[harmonic transition-state theory on r2SCAN+rVV10//rev-vdW-DF2] bond-breaking step CH₃CH(CH₃)OH* → CH₃CH(CH₃)O* + hydrogen adatom on rhodium (111) with a preadsorbed CH₂CHCH₂ density of 3.0 nm⁻², 1.01 nm² cell (remark: the same calculation in rev-vdW-DF2 missed its lab check on clean surfaces' barriers; the slab's lower magnetic state isn't used; may be too fast, as any rise to the separated fragments isn't counted): log10(k_1/s⁻¹), forward step, T = 200 °C = 6.6, log10(k_1/s⁻¹), forward step, T = 300 °C = 7.5, log10(k_1/s⁻¹), forward step, T = 400 °C = 8.1
[harmonic transition-state theory on r2SCAN+rVV10//rev-vdW-DF2] *BHF → *BH + *F over Ir(100) (remark: the same calculation in rev-vdW-DF2 missed its lab check on barriers): log10(k_1/s⁻¹), forward step, T = 200 °C = 5.3, log10(k_1/s⁻¹), forward step, T = 300 °C = 6.4, log10(k_1/s⁻¹), forward step, T = 400 °C = 7.2, log10 of the site-normalized backward rate constant in s⁻¹ at unit coverages, 300 °C = 5.1